Simulation summary

Formula & Space group & Method & Result \\
\hline
TiSc$_{5}$P$_{6}$ & C2/m, No. 12 & r²SCAN & elastic constant C$_{44}$ 88.3 GPa; elastic constant C$_{55}$ 87.9 GPa; elastic constant C$_{66}$ 73.9 GPa; elastic constant C$_{15}$ -19.9 GPa; elastic constant C$_{25}$ 20.0 GPa; elastic constant C$_{35}$ -0.2 GPa \\
Re$_{2}$KO$_{4}$F$_{7}$ & P2/c, No. 13 & r2SCAN+rVV10 shifted to the HSE06 gap & refractive index along the b axis at 589 nm 1.79; n(589 nm) at 4° from c 1.82; index of refraction at 589 nm approximately perpendicular to the bc-plane 1.90 \\
MgPbF$_{6}$ & R$\bar{3}$, No. 148 & r²SCAN & conduction-band effective mass 0.88 m_0 \\
Gd$_{2}$GeO$_{5}$ & Pnma, No. 62 & r²SCAN & band-gap shift per unit pressure 32.6 meV/GPa; calculated hydrostatic deformation potential of the gap (dE_g/dlnV) -4.73 eV; calculated volume deformation potential of the minimum direct band gap -4.65 eV; log-log slope of magnetic moment versus volume 0.02; K 145 GPa \\
HgGeSe & P3m1, No. 156 & r2SCAN+rVV10 shifted to the HSE06 gap & n$_{⊥c}$ (λ = 589 nm) 4.85; refractive index for 589 nm light polarised parallel to the c-axis 4.47 \\
C2H6PONSCl2 & P-1 & r2SCAN+rVV10 & energy above the ground-state hull 305 meV/atom; cohesive energy E$_{c}$ 3.68 eV per atom; volumetric mass density 1.80 g/cc \\
SrCu5In & I-4m2 & r²SCAN & Sr 4d PDOS at E$_{F}$ (states/eV/Sr atom) 0.59; Cu 3d PDOS at E$_{F}$ (states/eV/Cu atom) 0.081; In 5s PDOS at E$_{F}$ (states/eV/In atom) 0.073; In 5p PDOS at E$_{F}$ (states/eV/In atom) 0.42 \\
SrZn2GaSi & I4mm & r²SCAN & magnitude of e²qQ/h at the Zn site 10.6 MHz; highest NQR transition frequency for Zn 3.15 MHz; EFG V$_{zz}$ (Ga) -0.71 ×10²¹ V/m²; gallium electric field gradient (EFG) asymmetry parameter 0.00; magnitude of e²qQ/h at the Ga site 2.95 MHz; highest NQR transition frequency for Ga 1.48 MHz \\
MgYB$_{4}$ & Pbam, No. 55 & r²SCAN & distance between nearest boron atoms 1.75 Å; closest Mg–B contact distance 2.36 Å; closest Y–B contact distance 2.69 Å \\
C$_{18}$H$_{10}$Cl$_{2}$N$_{2}$ & P2$_{1}$/c, No. 14 & r2SCAN with spin–orbit coupling & VB spin splitting 0.00 meV; linear-in-k valence-band spin-splitting parameter 0.00 eV Å; spin splitting Δ$_{CB}$ 0.00 meV; k-linear conduction-band spin-splitting coefficient 0.00 eV Å \\
CePtCd & P-62m & r²SCAN & formation energy -0.89 eV per atom \\
PaLi$_{2}$K$_{2}$Te$_{4}$ & C2/m, No. 12 & r2SCAN+rVV10 shifted to the HSE06 gap & refractive index in the long-wavelength limit 2.28; high-frequency dielectric constant ε$_{∞}$ 5.20; 589 nm refractive index 2.43; zero-frequency electronic birefringence Δn(0) 0.084; birefringence at a wavelength of 589 nm 0.108; photon energy hν at the 1 per micron onset of direct absorption 2.97 eV \\
Ga$_{2}$FeSeS$_{3}$ & P1, No. 1 & HSE06 & calculated energy band gap 2.79 eV \\
KV2SbO8 & C2/m & r²SCAN & average QTAIM atomic volume of K 20.6 Å^3; average QTAIM atomic volume of V 7.7 Å^3; average QTAIM atomic volume of Sb 8.7 Å^3; average QTAIM atomic volume of O 17.4 Å^3 \\
HfFe4Ni15 & P4/mmm & r²SCAN & formation energy -0.18 eV per atom \\
Bi$_{2}$Ba$_{6}$P & P2$_{1}$/c, No. 14 & r2SCAN+rVV10 & EFG V$_{zz}$ (Bi) -15.0 ×10²¹ V/m²; bismuth electric field gradient (EFG) asymmetry parameter 1; magnitude of e²qQ/h at the Bi site 153 MHz; highest NQR transition frequency for Bi 23.4 MHz; EFG V$_{zz}$ (P) -1.32 ×10²¹ V/m²; phosphorus electric field gradient (EFG) asymmetry parameter 0.34 \\
Ga$_{3}$Ir$_{2}$Ni$_{3}$ & Cmmm, No. 65 & r²SCAN & closest Ir–Ga contact distance 2.48 Å; closest Ni–Ga contact distance 2.55 Å; distance between nearest nickel atoms 2.57 Å \\
Ni$_{3}$Si & Pmmn, No. 59 & r²SCAN & optical reflectivity R at 450 nm 53 %; optical reflectivity R at 550 nm 59 %; optical reflectivity R at 633 nm 60 %; optical reflectivity R at 650 nm 61 % \\
RbGa(SeO4)2 & P-3 & r²SCAN & per-atom electron population of the occupied Se(4p) states 1.4; normalized first moment of the occupied Se 4p projected density of states about the VBM -5.17 eV; per-atom electron population of the occupied O(2p) states 4.9; normalized first moment of the occupied O 2p projected density of states about the VBM -2.05 eV \\
Li5CoH8 & Cmmm & r2SCAN shifted to the HSE06 gap & refractive index in the long-wavelength limit 1.80; high-frequency dielectric constant ε$_{∞}$ 3.24; 589 nm refractive index 1.84; zero-frequency electronic birefringence Δn(0) 0.020; birefringence at a wavelength of 589 nm 0.024; Abbe number (ν$_{d}$) 26 \\
NiSiSe3 & C2/m & r2SCAN+rVV10 & EFG V$_{zz}$ (Ni) -13.2 ×10²¹ V/m²; nickel electric field gradient (EFG) asymmetry parameter 0.02; magnitude of e²qQ/h at the Ni site 51.7 MHz; highest NQR transition frequency for Ni 25.8 MHz; EFG V$_{zz}$ (Si) -0.76 ×10²¹ V/m²; silicon electric field gradient (EFG) asymmetry parameter 0.16 \\
BaGaO(BO3) & Pccn & r²SCAN & per-atom electron population of the occupied Ba(5p) states 5.9; normalized first moment of the occupied Ba 5p projected density of states about the VBM -10.00 eV; per-atom electron population of the occupied Ga(4s) states 0.5; normalized first moment of the occupied Ga 4s projected density of states about the VBM -5.54 eV; per-atom electron population of the occupied Ga(4p) states 0.8; normalized first moment of the occupied Ga 4p projected density of states about the VBM -3.28 eV \\
ordered SrSe$_{0.5}$S$_{0.5}$ & R$\bar{3}$m, No. 166 & r2SCAN+rVV10 & electron effective mass for density of states calculations 1.0 m_0; effective density of states in the conduction band at room temperature 2.5e+19 cm^-3; energy difference between the first and second conduction bands 2.57 eV; m$_{h}$ 0.88 m_0; density of states effective mass of holes 1.4 m_0; effective valence band density of states (300 K) 4.2e+19 cm^-3 \\
Au$_{2}$Ag$_{9}$Cu & P$\bar{1}$, No. 2 & r²SCAN & Drude plasma energy ħΩ_p 7.57 eV; rms band velocity at the Fermi level 12.0 ×10⁵ m/s; ρ$_{0λ}$ product 10.7 ×10⁻¹⁶ Ω m²; lowest free-carrier plasma energy 7.27 eV; highest plasma frequency ω$_{p}$ in any direction 8.02 eV; resistivity × MFP along the best axis 9.69 ×10⁻¹⁶ Ω m² \\
Lu$_{4}$SiSe$_{3}$ & I4/mmm, No. 139 & r²SCAN & volume per atom 22.4 Å³/atom \\
SnPdRuMg & F$\bar{4}$3m, No. 216 & r²SCAN & density of states at the Fermi energy 0.41 per eV per atom \\
CoS & C2/m & r2SCAN+rVV10 & ⟨q$_{Bader}$⟩(Co) 0.66 e; ⟨q$_{Bader}$⟩(S) -0.66 e \\
Cu$_{6}$Pt$_{2}$Mn & C2/m, No. 12 & r²SCAN & per-atom electron population of the occupied Mn(3d) states 5.5; occupied Mn 3d band center relative to the Fermi level -3.11 eV; per-atom electron population of the occupied Pt(5d) states 9.2; occupied Pt 5d band center relative to the Fermi level -3.49 eV; per-atom electron population of the occupied Cu(3d) states 9.8; occupied Cu 3d band center relative to the Fermi level -2.85 eV \\
CoMoTa$_{2}$ & Fm$\bar{3}$m, No. 225 & r²SCAN & optical reflectivity R at 450 nm 58 %; optical reflectivity R at 550 nm 58 %; optical reflectivity R at 633 nm 58 %; optical reflectivity R at 650 nm 57 % \\
Zr3PdN & Cmcm & r²SCAN & optical reflectivity R at 450 nm 45 %; optical reflectivity R at 550 nm 57 %; optical reflectivity R at 633 nm 55 %; optical reflectivity R at 650 nm 55 % \\
Mn$_{2}$HgPbCl$_{8}$ & P2/m, No. 10 & r2SCAN+U+rVV10 & calculated energy band gap 2.37 eV \\
ScYSb$_{2}$ & Pmmn, No. 59 & HSE06 & calculated energy band gap 0.00 eV \\